Calculated properties

Calculations on the band of the bend of OH bonded to Mo and Si (one mode per cell) at the reacting site before the step O-H* + O-MoOCl3* → (O)2MoOCl2* + HCl (earlier: MoOCl4 binds at O-H and loses Cl as HCl) on amorphous SiO2 with 4.1 OH per nm² (1.5 nm² cell) with r2SCAN+rVV10 (remark: such values missed their lab check in r2SCAN+rVV10; one small patch, and a learned potential made the glass) yield a band position (harmonic approximation) of 1223 cm^-1.